DFT results

trigonal WVMo2Te8 (space group P3m1, No. 156); rev-vdW-DF2; formation enthalpy -0.21 eV/atom
shandite Co3Sn2S2, ferromagnetic; PBE+D2 (remark: doubtful: it includes the strain energy of another functional's geometry); formation enthalpy -0.42 eV/atom
tetragonal Sr2Cu3O4I2 (space group I4/mmm, No. 139); MACE-MPA-0 (machine-learned potential); formation enthalpy -1.45 eV/atom
K4SnO4 (space group P-43m); r2SCAN (remark: doubtful: it includes the strain energy of another functional's geometry); formation enthalpy -1.46 eV/atom
rhombohedral ordered PtSi0.25Ge0.75 (space group R3, No. 146); r2SCAN (remark: doubtful: it includes the strain energy of another functional's geometry); formation enthalpy -0.35 eV/atom
Sn2SiGeO8 (space group Immm); r2SCAN (remark: doubtful: it includes the strain energy of another functional's geometry); formation enthalpy -2.04 eV/atom
tetragonal Cu2HgSnO4 (space group I-42m, No. 121); MACE-MPA-0 (machine-learned potential) (remark: doubtful: it relaxed to a cell whose proportions differ from the given one's by over 8%); formation enthalpy -0.79 eV/atom
Co2PtSi6 (space group P-3m1); PBE (remark: doubtful: it includes the strain energy of another functional's geometry); formation enthalpy -0.45 eV/atom
rhombohedral BiAsSe2Te (space group R3m, No. 160); PBE+D3(BJ); formation enthalpy -0.16 eV/atom
orthorhombic Pt4AuCuSn2 (space group Amm2, No. 38); PBEsol; formation enthalpy -0.26 eV/atom
tetragonal KLaNb2O6 (space group P4/mmm, No. 123); PBEsol; formation enthalpy -2.77 eV/atom
In2AlN3 (space group C2/c); LDA (remark: doubtful: it includes the strain energy of another functional's geometry); formation enthalpy -0.43 eV/atom
orthorhombic Au2Cu2In3Sn (space group Pmm2, No. 25); r2SCAN; formation enthalpy -0.09 eV/atom
HgZnS2 (space group P63mc); PET-MAD-S 1.6 (machine-learned potential); formation enthalpy -0.59 eV/atom
ZrSe2 (space group I41/amd); r²SCAN+D3(BJ); formation enthalpy -1.43 eV/atom
cubic Sc2NiSe4 (space group Fd-3m, No. 227); PBEsol (remark: not the ground state; doubtful: it includes the strain energy of another functional's geometry); formation enthalpy -1.15 eV/atom